Simulation summary

[r²SCAN+rVV10] I-Cu2WSe4: mass density = 6.33 g/cm^3, signed distance to the hull of all other phases (positive above) = 6 meV atom⁻¹, atomisation energy per atom = 4.29 eV per atom